r2SCAN+rVV10 run on Ni6In2C (space group No. 225), neutral C_i center, 36-atom supercell finished: DOS within ~0.4 eV of E_F = 0.550 states/eV per atom
r2SCAN-L run on Hf3Au2CuAl3 (space group No. 157) finished: DOS within ~0.4 eV of E_F = 0.448 states/eV per atom